Calculated properties

Compound, System, Theory, Remark, Reaction energy of the ligand's uptake [eV]
"ZrO2(-111) (monoclinic, fluorinated surface, 18.0 F/nm²)", "reaction Zr(C2H5)2* + F* + C2H6(g) → Zr(C2H5)3* + HF(g) at a top Zr atom (originally bonded to 6 F; already out on the surface, 6.4 Å from its lattice site), rebuilt surface geometry, in-plane cell area 1.33 nm²", rev-vdW-DF2//r²SCAN+rVV10, "not checked against measurements; the last uptake includes an O atom's return to its site; the surface has many rebuilt forms, and lower ones may exist; the surface is metastable, as it has a lower form", 2.42